Computed values

- cubic SiGe(110)/monoclinic Al2O3(100) interface: r2SCAN+rVV10 with HSE06 band edges VBO (SiGe relative to Al2O3) 3.62 eV, CBO (SiGe relative to Al2O3) -2.01 eV
- GaAl2N3 (Cm, No. 8): r2SCAN+rVV10 average volume per atom 10.7 A^3/atom
- Ti3W on a-HfO2: r2SCAN with HSE06 band edges (remark: a learned potential made the glass; doubtful) barrier height Φ_Bp 4.28 eV
- MgGa2GeO6 (P21/c, No. 14), carriers: electrons: HSE06 with spin-orbit coupling where it matters, at 300 K electron density-of-states effective mass (HSE06) 0.32 m_0
- C2221 Y3TaO7(100) on R-3m CaCN2(01-12): r2SCAN+rVV10 ideal work of separation 0.905 J m-2, minimum distance across the interface d_min 2.31 Å, dipole-induced potential shift at the interface -0.508 eV
- α-GaGeTe(0001) on top of trigonal BiPO4(0001): r2SCAN+rVV10 ideal work of separation 0.292 J m-2, minimum distance across the interface d_min 3.03 Å, dipole-induced potential shift at the interface -0.405 eV
- P63/mmc Re(10-10) on R-3c GaBO3(10-14): r2SCAN+rVV10 with HSE06 band edges (remark: this method failed a lab check: a barrier's change between two metals on one substrate) barrier height Φ_Bn 1.91 eV, barrier height Φ_Bp 4.40 eV
- Yb on a CdS(10-10) substrate: r²SCAN interfacial energy γ -4.16 J m-2